Ge_3≡Ge• with added OH near the interface of GeO₂ on Ge(001), 0.8 Å deep in Ge, measured from interface 1; r2SCAN meta-GGA (remark: one site in one model; this method missed its lab check); d(O-H), q = 0 0.981 Å; harmonic O-H stretching-mode wavenumber (q = 0) 3341 cm⁻¹; anharmonic oxygen-hydrogen stretching wavenumber, charge 0 3013 cm⁻¹; harmonic O-D stretching-mode wavenumber in the 0 charge state 2432 cm⁻¹; anharmonic stretch wavenumber of the O-D bond, charge 0 2261 cm⁻¹